Relaxed structures from a DFT study of interstitial H near the interface of amorphous HfO2 on monolayer WS2

They can include metastable forms and reference structures, such as a clean host or a free molecule. Learned potentials proposed many of the starting structures, and made any amorphous part.

A periodic cell (H9Hf46O96S32W16, net moment 1 μB), relaxed in r2SCAN+rVV10:
199
Lattice="12.6808 0 0 0 10.9819 0 0 0 19.6542" pbc="T T T"
H 1.408 5.742 0.391
S 1.372 6.742 1.393
S 1.367 1.359 1.546
S 4.514 1.364 1.547
S 7.682 1.363 1.51
S 10.881 1.364 1.536
S 6.098 4.104 1.517
S 9.292 4.09 1.509
S 12.465 4.075 1.516
S 10.871 6.848 1.471
S 4.514 6.878 1.543
S 7.684 6.857 1.494
S 2.942 9.614 1.549
S 6.097 9.614 1.546
S 9.295 9.624 1.516
S 12.496 9.608 1.509
S 2.948 4.083 1.556
W 9.281 5.941 3.043
W 12.463 5.928 3.041
W 10.899 8.677 3.039
W 12.457 0.442 3.1
W 2.942 0.457 3.126
W 6.109 0.456 3.103
W 9.274 0.46 3.077
W 1.358 3.187 3.116
W 4.535 3.192 3.113
W 7.695 3.198 3.069
W 10.874 3.199 3.092
W 2.942 5.932 3.082
W 6.112 5.943 3.075
W 1.367 8.72 3.137
W 4.521 8.694 3.111
W 7.694 8.682 3.066
S 6.131 4.125 4.648
S 9.278 4.129 4.633
S 1.352 6.85 4.626
S 10.863 6.848 4.591
S 7.709 6.857 4.622
S 9.3 9.572 4.588
S 12.443 9.588 4.646
S 1.335 1.355 4.674
S 4.535 1.37 4.686
S 7.696 1.379 4.65
S 10.845 1.364 4.652
S 2.952 4.122 4.678
S 12.45 4.138 4.651
S 4.536 6.85 4.653
S 2.95 9.607 4.696
S 6.13 9.596 4.665
H 9.005 10.107 6.7
H 11.227 7.443 7.003
O 2.474 2.05 7.239
H 8.993 3.417 7.17
O 12.037 2.586 7.347
O 11.875 10.671 7.291
H 6.272 5.437 7.433
O 12.11 7.521 7.386
O 9.125 10.791 7.368
Hf 10.698 1.206 7.565
O 1.572 4.772 7.623
O 6.684 6.31 7.559
O 3.62 6.631 7.634
O 5.307 3.884 7.793
O 4.289 9.799 7.835
O 8.919 2.821 7.936
O 1.887 9.783 7.982
Hf 3.08 0.529 8.334
O 5.15 1.1 8.274
Hf 3.575 4.738 8.275
Hf 1.021 2.862 8.352
O 10.992 4.99 8.36
Hf 12.632 9.294 8.426
O 7.543 8.976 8.493
Hf 0.084 5.828 8.58
Hf 6.568 2.599 8.67
Hf 3.237 8.224 8.652
Hf 5.959 10.212 8.862
O 1.28 7.515 9.077
O 7.478 0.684 9.265
O 1.019 1.121 9.31
Hf 7.179 7.041 9.273
O 9.093 6.439 9.437
O 10.681 8.851 9.429
Hf 9.075 10.062 9.424
O 10.443 0.727 9.463
O 2.964 3.205 9.589
O 7.448 4.419 9.572
Hf 9.582 4.407 9.627
O 5.275 8.088 9.591
O 0.58 4.266 9.922
O 3.68 5.567 10.16
O 3.147 0.191 10.337
O 0.425 9.706 10.379
O 5.925 2.55 10.536
O 12.162 6.551 10.459
O 11.101 3.199 10.594
O 3.039 8.297 10.787
O 5.769 10.577 10.796
O 8.418 8.544 10.868
O 8.535 2.666 11.027
Hf 10.189 7.359 10.959
O 6.483 6.235 11.115
Hf 1.145 0.532 11.205
Hf 0.861 7.935 11.195
Hf 10.288 1.578 11.341
Hf 4.598 6.97 11.321
O 8.853 10.936 11.335
Hf 7.08 1.077 11.444
Hf 2.912 4.009 11.444
O 10.23 5.344 11.399
Hf 6.823 4.174 11.569
Hf 12.175 4.683 11.65
Hf 4.016 10.19 11.871
O 1.495 5.457 11.974
O 1.768 2.316 12.102
O 11.618 8.27 12.149
O 12.024 0.771 12.223
O 4.858 4.28 12.284
O 5.226 8.609 12.502
O 2.055 10.255 12.509
Hf 8.243 9.306 12.781
O 9.262 7.403 13.009
O 4.52 0.633 13.071
O 6.834 2.45 13.057
O 8.177 4.692 13.05
O 1.494 7.9 13.054
O 3.743 6.57 13.167
O 7.118 10.889 13.203
O 9.789 1.708 13.322
O 12.288 3.591 13.384
O 9.939 9.841 13.544
O 2.768 4.04 13.689
O 12.177 6.163 13.661
Hf 1.778 6.087 14.004
Hf 11.045 7.951 14.082
Hf 11.164 0.372 14.162
Hf 1.315 2.61 14.153
O 6.01 5.971 14.212
Hf 8.52 3.033 14.301
Hf 8.043 6.299 14.41
Hf 5.022 7.77 14.354
O 7.178 8.332 14.418
Hf 1.599 9.467 14.4
Hf 5.882 0.903 14.469
Hf 4.628 4.484 14.453
O 12.24 9.596 14.582
O 1.703 0.561 14.685
O 3.552 9.118 14.859
O 4.778 2.524 15.149
Hf 11.552 4.795 15.183
O 9.983 6.182 15.151
O 0.93 4.582 15.337
O 12.432 1.78 15.369
O 1.375 7.548 15.397
O 10.172 3.287 15.482
O 7.801 4.543 15.53
O 3.423 5.829 15.496
O 7.511 1.806 15.558
O 5.702 10.309 15.691
O 10.169 0.557 15.836
O 9.9 8.729 15.901
O 2.261 2.617 16.124
O 11.975 6.589 16.402
O 5.236 7.805 16.387
O 7.846 6.943 16.496
O 5.285 4.521 16.62
Hf 7.081 8.906 16.612
Hf 1.274 0.743 16.734
O 1.637 9.692 16.664
Hf 3.893 9.531 16.869
Hf 11.209 2.114 17.058
Hf 4.228 2.49 17.115
Hf 10.156 7.127 17.124
O 11.817 4.119 17.176
O 8.067 10.543 17.193
O 3.338 0.554 17.314
Hf 1.219 4.007 17.303
Hf 7.197 5.085 17.349
Hf 0.813 7.761 17.254
O 12.061 0.146 17.43
Hf 10.246 10.201 17.381
Hf 7.735 1.574 17.527
Hf 3.812 6.016 17.457
O 3.059 7.931 17.824
O 5.79 1.598 17.94
O 1.602 5.952 17.883
O 0.54 2.242 18.029
O 11.59 8.48 17.954
O 3.24 4.034 18.068
O 9.737 1.298 18.218
O 7.825 3.455 18.169
O 5.648 9.439 18.167
O 9.165 5.674 18.25
O 8.934 8.519 18.273
O 5.672 6.114 18.534
H 5.844 10.297 18.572
H 9.54 4.886 18.66
H 5.834 6.924 19.032
H 8.813 8.351 19.213

A periodic cell (H9Hf46O96S32W16, charge -1), relaxed in r2SCAN+rVV10:
199
Lattice="12.6808 0 0 0 10.9819 0 0 0 19.6542" pbc="T T T"
H 1.23 5.35 0.413
S 1.257 6.518 1.287
S 4.416 1.212 1.54
S 7.596 1.222 1.519
S 2.844 3.928 1.528
S 12.363 3.932 1.507
S 6.003 3.964 1.506
S 9.204 3.958 1.514
S 4.414 6.747 1.527
S 7.599 6.73 1.501
S 10.775 6.727 1.483
S 12.419 9.449 1.539
S 9.206 9.486 1.549
S 1.264 1.204 1.551
S 10.789 1.216 1.556
S 2.817 9.45 1.558
S 5.999 9.471 1.554
W 2.808 5.797 3.031
W 12.396 5.8 3.017
W 2.845 0.31 3.128
W 6.011 0.316 3.104
W 9.179 0.324 3.101
W 12.366 0.3 3.121
W 1.26 3.045 3.101
W 4.437 3.049 3.1
W 7.598 3.064 3.068
W 10.779 3.063 3.103
W 6.013 5.802 3.061
W 9.189 5.806 3.051
W 7.596 8.548 3.082
W 4.414 8.563 3.113
W 10.813 8.551 3.071
W 1.272 8.554 3.18
S 2.852 3.997 4.646
S 6.026 3.99 4.636
S 9.18 3.995 4.636
S 12.367 4.015 4.636
S 1.263 6.685 4.639
S 4.423 6.7 4.626
S 7.604 6.714 4.619
S 10.78 6.707 4.604
S 9.198 9.435 4.617
S 1.251 1.227 4.678
S 4.437 1.235 4.679
S 7.591 1.249 4.657
S 10.757 1.239 4.67
S 2.861 9.469 4.707
S 6.024 9.459 4.67
S 12.352 9.456 4.673
H 9.001 10.126 6.686
H 11.311 7.48 6.914
O 2.49 2.092 7.245
H 8.99 3.442 7.154
O 11.924 10.72 7.306
O 12.046 2.621 7.366
H 6.286 5.479 7.431
O 12.15 7.559 7.386
O 9.162 10.793 7.366
Hf 10.716 1.231 7.533
O 1.599 4.809 7.634
O 6.692 6.351 7.58
O 3.646 6.672 7.655
O 5.333 3.927 7.807
O 4.316 9.845 7.838
O 8.922 2.864 7.935
O 1.915 9.829 7.999
Hf 3.108 0.576 8.333
O 5.178 1.145 8.278
Hf 3.599 4.778 8.283
Hf 1.038 2.902 8.351
O 11.024 5.027 8.366
Hf 12.662 9.331 8.43
O 7.568 9.012 8.498
Hf 0.112 5.871 8.577
Hf 6.6 2.643 8.666
Hf 3.263 8.273 8.655
Hf 5.987 10.254 8.861
O 1.308 7.555 9.085
O 7.507 0.722 9.26
O 1.053 1.169 9.321
Hf 7.208 7.079 9.281
O 10.455 0.772 9.445
O 9.124 6.479 9.439
O 10.715 8.893 9.438
Hf 9.104 10.099 9.418
O 2.995 3.249 9.6
Hf 9.61 4.444 9.625
O 7.476 4.468 9.579
O 5.305 8.137 9.595
O 0.611 4.309 9.929
O 3.711 5.61 10.171
O 3.183 0.238 10.339
O 0.46 9.749 10.386
O 5.961 2.591 10.536
O 12.189 6.592 10.459
O 11.133 3.241 10.595
O 3.067 8.347 10.787
O 5.805 10.616 10.797
O 8.447 8.583 10.872
O 8.568 2.706 11.015
Hf 10.219 7.399 10.962
O 6.51 6.279 11.122
Hf 1.183 0.579 11.21
Hf 0.89 7.975 11.198
Hf 10.319 1.615 11.325
Hf 4.629 7.024 11.317
O 8.882 10.976 11.331
Hf 7.113 1.119 11.441
Hf 2.942 4.059 11.45
O 10.26 5.384 11.4
Hf 6.854 4.216 11.572
Hf 12.206 4.726 11.649
Hf 4.052 10.24 11.876
O 1.521 5.51 11.979
O 1.802 2.365 12.113
O 11.65 8.312 12.149
O 12.055 0.817 12.212
O 4.89 4.308 12.289
O 5.252 8.655 12.511
O 2.096 10.311 12.517
Hf 8.275 9.352 12.782
O 8.215 4.738 13.046
O 9.298 7.45 13.011
O 4.565 0.691 13.061
O 6.877 2.496 13.054
O 3.771 6.611 13.149
O 1.532 7.956 13.055
O 7.155 10.936 13.204
O 9.824 1.76 13.309
O 12.326 3.646 13.389
O 9.973 9.892 13.537
O 2.799 4.099 13.698
O 12.216 6.219 13.673
Hf 1.81 6.144 14.01
Hf 11.079 8.002 14.087
Hf 11.198 0.428 14.155
Hf 1.35 2.667 14.163
O 6.048 6.016 14.194
Hf 8.56 3.084 14.299
Hf 8.079 6.349 14.41
Hf 5.042 7.804 14.36
O 7.208 8.377 14.416
Hf 1.632 9.524 14.404
Hf 5.92 0.956 14.469
Hf 4.663 4.536 14.453
O 12.273 9.654 14.571
O 1.742 0.619 14.688
O 3.586 9.167 14.858
O 4.806 2.572 15.144
Hf 11.593 4.85 15.195
O 10.02 6.231 15.152
O 0.97 4.637 15.349
O 12.465 1.832 15.365
O 1.393 7.61 15.396
O 10.211 3.339 15.479
O 7.836 4.593 15.524
O 3.484 5.926 15.475
O 7.546 1.86 15.555
O 5.734 10.364 15.684
O 10.202 0.609 15.823
O 9.94 8.774 15.887
O 2.29 2.675 16.134
O 12.008 6.636 16.42
O 5.275 7.86 16.388
O 7.882 6.99 16.49
O 5.319 4.577 16.597
Hf 7.113 8.952 16.617
Hf 1.307 0.8 16.738
O 1.669 9.751 16.66
Hf 3.933 9.597 16.869
Hf 11.245 2.165 17.059
Hf 4.262 2.549 17.113
Hf 10.189 7.179 17.13
O 11.854 4.167 17.181
O 8.103 10.597 17.166
O 3.37 0.612 17.31
Hf 1.259 4.064 17.327
Hf 7.233 5.133 17.349
Hf 0.853 7.822 17.262
O 12.092 0.197 17.418
Hf 10.279 10.251 17.367
Hf 7.766 1.621 17.526
Hf 3.846 6.088 17.454
O 1.672 6.022 17.803
O 3.101 8.005 17.818
O 5.819 1.647 17.93
O 11.61 8.541 17.944
O 0.57 2.287 18.03
O 3.285 4.096 18.059
O 9.767 1.347 18.204
O 7.854 3.499 18.158
O 9.197 5.714 18.238
O 5.685 9.513 18.156
O 8.955 8.576 18.253
O 5.711 6.141 18.521
H 5.874 10.368 18.571
H 9.57 4.95 18.693
H 5.873 6.849 19.155
H 8.855 8.49 19.209

A periodic cell (H9Hf46O96S32W16, net moment 1 μB), relaxed in r2SCAN+rVV10:
199
Lattice="12.6808 0 0 0 10.9819 0 0 0 19.6542" pbc="T T T"
S 1.22 1.325 1.543
S 4.376 1.329 1.546
S 7.52 1.349 1.475
S 5.965 4.072 1.527
S 9.158 4.057 1.545
S 12.319 4.053 1.544
S 1.231 6.8 1.526
S 4.379 6.833 1.546
S 7.566 6.833 1.521
S 10.732 6.784 1.521
S 2.824 9.573 1.53
S 12.343 9.562 1.527
S 10.723 1.311 1.591
S 2.794 4.062 1.556
S 5.983 9.581 1.557
S 9.163 9.606 1.596
W 2.793 0.415 3.113
W 5.986 0.438 3.109
W 12.351 0.379 3.111
W 9.026 0.492 3.121
W 1.218 3.146 3.126
W 7.545 3.143 3.091
W 4.387 3.161 3.106
W 10.736 3.163 3.124
W 2.809 5.898 3.104
W 5.98 5.911 3.085
W 9.138 5.901 3.09
W 12.319 5.894 3.096
W 1.242 8.632 3.084
W 7.555 8.649 3.103
W 10.79 8.603 3.087
W 4.398 8.661 3.106
S 12.353 9.526 4.641
S 9.172 9.558 4.613
S 1.21 1.312 4.683
S 4.384 1.331 4.672
S 10.708 1.306 4.671
S 7.501 1.374 4.735
S 2.818 4.077 4.679
S 5.978 4.089 4.651
S 9.131 4.079 4.667
S 12.32 4.085 4.677
S 1.234 6.81 4.662
S 4.405 6.821 4.655
S 7.562 6.823 4.652
S 10.722 6.794 4.654
S 2.811 9.553 4.667
S 5.985 9.572 4.679
H 8.993 10.102 6.687
H 11.293 7.449 6.916
H 8.979 3.398 7.147
O 2.512 2.078 7.24
O 11.906 10.69 7.276
O 12.037 2.59 7.358
H 6.298 5.421 7.428
O 12.144 7.533 7.368
O 9.154 10.752 7.386
Hf 10.699 1.205 7.52
O 1.6 4.777 7.618
O 6.716 6.287 7.572
O 3.652 6.613 7.674
O 5.343 3.877 7.816
O 4.324 9.813 7.825
O 8.927 2.826 7.934
O 1.917 9.808 7.972
Hf 3.122 0.554 8.322
O 5.196 1.103 8.28
Hf 1.029 2.87 8.332
Hf 3.602 4.714 8.283
O 11.022 5.008 8.335
Hf 12.658 9.309 8.391
O 7.588 8.957 8.509
Hf 0.116 5.841 8.559
Hf 3.257 8.245 8.62
Hf 6.615 2.596 8.661
Hf 6.004 10.203 8.844
O 1.301 7.535 9.062
O 7.519 0.67 9.28
O 1.053 1.133 9.299
Hf 7.231 7.019 9.27
O 10.458 0.733 9.441
O 9.146 6.442 9.442
O 10.734 8.842 9.44
Hf 9.127 10.046 9.421
O 2.987 3.185 9.603
O 7.498 4.425 9.579
Hf 9.633 4.412 9.6
O 5.322 8.086 9.566
O 0.578 4.266 9.88
O 3.757 5.514 10.184
O 3.181 0.204 10.332
O 0.445 9.734 10.354
O 5.981 2.544 10.54
O 12.218 6.547 10.47
O 11.136 3.193 10.584
O 3.076 8.311 10.74
O 5.805 10.558 10.784
O 8.473 8.526 10.887
O 8.568 2.654 11.031
Hf 10.245 7.349 10.977
O 6.521 6.224 11.122
Hf 1.181 0.537 11.179
Hf 0.883 7.974 11.163
Hf 10.321 1.576 11.319
Hf 4.643 6.993 11.256
O 8.906 10.917 11.35
Hf 7.124 1.056 11.43
O 10.275 5.334 11.391
Hf 3.018 3.96 11.462
Hf 6.895 4.162 11.571
Hf 12.229 4.669 11.628
Hf 4.058 10.2 11.857
O 1.562 5.356 11.964
O 1.819 2.292 12.113
O 12.053 0.765 12.221
O 11.665 8.284 12.165
O 4.947 4.197 12.324
O 5.235 8.595 12.501
O 2.087 10.235 12.478
Hf 8.298 9.292 12.782
O 4.561 0.661 13.042
O 9.327 7.39 13.041
O 1.567 7.861 12.999
O 6.906 2.427 13.081
O 8.241 4.678 13.082
O 3.797 6.505 13.095
O 7.148 10.86 13.195
O 9.832 1.72 13.313
O 12.34 3.578 13.39
O 12.227 6.144 13.598
O 9.966 9.812 13.62
O 2.84 3.993 13.715
Hf 1.863 6.041 13.95
Hf 11.2 0.36 14.137
Hf 1.357 2.586 14.141
Hf 11.136 7.936 14.131
O 6.081 5.947 14.211
Hf 8.571 3.022 14.328
Hf 5.014 7.698 14.313
Hf 1.662 9.437 14.348
Hf 5.929 0.926 14.435
Hf 4.709 4.444 14.45
Hf 8.104 6.299 14.418
O 7.21 8.325 14.411
O 12.321 9.602 14.547
O 1.738 0.534 14.678
O 3.623 9.139 14.824
Hf 11.628 4.836 15.133
O 4.806 2.501 15.169
O 10.023 6.19 15.191
O 0.996 4.587 15.333
O 1.535 7.514 15.322
O 12.453 1.733 15.368
O 3.544 5.849 15.446
O 10.251 3.332 15.457
O 7.526 1.827 15.61
O 7.88 4.572 15.572
O 5.717 10.366 15.696
O 10.131 0.642 15.776
O 10.141 8.769 16.021
O 2.26 2.568 16.125
O 12.046 6.775 16.224
O 5.286 7.81 16.334
Hf 7.025 8.929 16.536
O 5.355 4.523 16.622
O 7.955 7.044 16.577
Hf 1.258 0.695 16.712
O 1.69 9.652 16.652
Hf 3.929 9.54 16.84
Hf 11.225 2.188 17.006
Hf 4.233 2.423 17.12
O 11.867 4.2 17.149
Hf 10.256 7.107 17.172
Hf 1.067 7.679 17.207
O 3.325 0.527 17.315
Hf 1.265 3.966 17.292
Hf 10.139 10.369 17.347
O 8.026 10.508 17.295
O 12.037 0.046 17.416
Hf 7.256 5.122 17.38
Hf 3.9 5.938 17.441
Hf 7.693 1.605 17.587
O 1.746 5.885 17.799
O 3.152 7.891 17.77
O 5.766 1.561 17.988
O 0.489 2.214 17.977
O 3.29 3.968 18.049
O 5.649 9.398 18.146
O 9.736 1.383 18.156
O 7.778 3.471 18.212
O 9.223 5.66 18.254
O 11.984 7.908 18.34
O 9.484 8.617 18.441
O 5.72 6.136 18.526
H 5.861 10.212 18.626
H 9.576 4.932 18.782
H 5.85 6.907 19.093
H 11.881 8.358 19.19
H 9.218 8.57 19.369

A periodic cell (H9Hf46O96S32W16, charge +1), relaxed in r2SCAN+rVV10:
199
Lattice="12.6808 0 0 0 10.9819 0 0 0 19.6542" pbc="T T T"
S 1.207 1.397 1.546
S 4.366 1.397 1.538
S 7.544 1.396 1.531
S 5.956 4.134 1.523
S 9.146 4.126 1.544
S 12.311 4.129 1.543
S 1.215 6.876 1.521
S 4.362 6.894 1.536
S 7.548 6.892 1.512
S 10.723 6.868 1.521
S 2.8 9.644 1.524
S 5.955 9.646 1.548
S 12.31 9.644 1.519
S 10.721 1.404 1.568
S 2.783 4.131 1.553
S 9.12 9.668 1.56
W 2.788 0.482 3.109
W 5.956 0.487 3.105
W 9.119 0.494 3.116
W 12.31 0.474 3.108
W 1.208 3.219 3.124
W 4.379 3.224 3.103
W 7.543 3.229 3.091
W 10.727 3.236 3.123
W 2.795 5.969 3.1
W 5.963 5.974 3.079
W 9.127 5.972 3.081
W 12.312 5.969 3.093
W 1.217 8.709 3.077
W 4.375 8.721 3.099
W 7.534 8.713 3.09
W 10.726 8.707 3.069
S 7.544 6.887 4.643
S 10.708 6.883 4.635
S 9.134 9.602 4.621
S 12.314 9.601 4.628
S 1.198 1.379 4.676
S 4.374 1.397 4.673
S 7.53 1.409 4.675
S 10.709 1.39 4.678
S 2.808 4.144 4.676
S 5.966 4.155 4.651
S 9.122 4.155 4.664
S 12.311 4.161 4.679
S 1.218 6.888 4.657
S 4.388 6.886 4.653
S 2.787 9.623 4.661
S 5.961 9.631 4.67
H 9.001 10.095 6.716
H 11.246 7.429 6.991
O 2.513 2.047 7.228
H 9.005 3.391 7.164
O 12.053 2.57 7.334
O 11.896 10.666 7.272
H 6.308 5.4 7.434
O 12.13 7.512 7.372
O 9.152 10.768 7.39
Hf 10.713 1.194 7.565
O 1.606 4.759 7.615
O 6.737 6.266 7.559
O 3.658 6.595 7.664
O 5.349 3.858 7.809
O 4.327 9.793 7.82
O 8.942 2.799 7.935
O 1.918 9.787 7.963
Hf 3.123 0.531 8.323
O 5.201 1.082 8.275
Hf 1.038 2.849 8.33
Hf 3.608 4.697 8.285
O 11.023 4.983 8.334
Hf 12.66 9.289 8.395
O 7.596 8.945 8.499
Hf 0.118 5.817 8.565
Hf 3.259 8.225 8.615
Hf 6.616 2.578 8.671
Hf 6.006 10.183 8.846
O 1.302 7.516 9.054
O 7.522 0.655 9.286
O 1.049 1.112 9.297
Hf 7.236 7.004 9.264
O 9.149 6.421 9.44
O 10.732 8.823 9.434
Hf 9.127 10.029 9.431
O 10.477 0.705 9.468
O 2.988 3.162 9.597
O 7.503 4.399 9.579
Hf 9.636 4.392 9.609
O 5.328 8.065 9.559
O 0.579 4.242 9.878
O 3.757 5.492 10.183
O 3.18 0.182 10.331
O 0.446 9.711 10.353
O 5.98 2.526 10.545
O 12.225 6.526 10.472
O 11.138 3.169 10.587
O 3.08 8.289 10.733
O 5.807 10.535 10.785
O 8.474 8.508 10.88
O 8.57 2.636 11.042
Hf 10.249 7.328 10.97
O 6.525 6.203 11.115
Hf 1.178 0.517 11.182
Hf 0.893 7.952 11.163
Hf 10.324 1.559 11.342
Hf 4.647 6.972 11.251
Hf 7.123 1.037 11.434
O 10.281 5.314 11.393
O 8.907 10.899 11.356
Hf 3.019 3.936 11.463
Hf 6.899 4.144 11.576
Hf 12.232 4.642 11.632
Hf 4.057 10.179 11.858
O 1.559 5.331 11.967
O 1.818 2.272 12.112
O 12.056 0.745 12.235
O 11.667 8.262 12.16
O 4.95 4.172 12.326
O 5.23 8.568 12.503
O 2.086 10.211 12.476
Hf 8.298 9.273 12.777
O 4.561 0.649 13.033
O 9.328 7.369 13.031
O 1.577 7.835 12.999
O 6.911 2.411 13.087
O 8.249 4.663 13.089
O 3.798 6.468 13.087
O 7.144 10.836 13.194
O 9.832 1.698 13.331
O 12.342 3.561 13.397
O 12.236 6.132 13.633
O 9.962 9.791 13.623
O 2.84 3.97 13.716
Hf 1.854 6.013 13.953
Hf 1.359 2.561 14.145
Hf 11.131 7.922 14.113
Hf 11.201 0.337 14.154
O 6.09 5.919 14.214
Hf 8.582 3.006 14.338
Hf 5.001 7.657 14.306
Hf 5.927 0.916 14.424
Hf 4.709 4.421 14.447
Hf 8.115 6.277 14.417
O 7.215 8.299 14.405
Hf 1.662 9.414 14.35
O 12.322 9.581 14.543
O 1.749 0.508 14.681
O 3.624 9.105 14.824
O 4.818 2.484 15.178
Hf 11.631 4.812 15.166
O 10.035 6.192 15.199
O 1.002 4.552 15.343
O 1.503 7.489 15.326
O 12.46 1.704 15.375
O 3.55 5.835 15.447
O 10.253 3.303 15.479
O 7.541 1.792 15.607
O 7.9 4.567 15.584
O 5.714 10.365 15.698
O 10.134 0.601 15.802
O 10.18 8.743 16.024
O 2.279 2.538 16.128
O 12.063 6.661 16.328
O 5.29 7.787 16.327
Hf 7.011 8.919 16.493
O 5.37 4.504 16.63
O 7.972 7.058 16.63
Hf 1.281 0.667 16.717
O 1.706 9.623 16.654
Hf 3.928 9.508 16.838
Hf 11.244 2.143 17.024
Hf 4.255 2.383 17.13
O 11.884 4.135 17.172
Hf 10.273 7.095 17.191
Hf 1.084 7.64 17.22
O 3.342 0.497 17.33
Hf 1.282 3.929 17.301
O 12.059 0.032 17.429
Hf 7.267 5.097 17.389
Hf 3.913 5.9 17.444
Hf 10.181 10.315 17.367
O 8.057 10.422 17.363
Hf 7.724 1.558 17.574
O 1.768 5.844 17.829
O 3.164 7.857 17.777
O 5.798 1.516 17.999
O 0.525 2.174 17.998
O 3.316 3.926 18.061
O 5.653 9.37 18.144
O 9.749 1.34 18.182
O 7.785 3.429 18.203
O 9.244 5.622 18.253
O 12.004 8.033 18.294
O 5.728 6.132 18.537
O 9.626 8.586 18.584
H 5.864 10.209 18.581
H 9.617 4.867 18.722
H 5.848 6.972 18.998
H 8.775 8.559 19.029
H 11.882 8.484 19.14
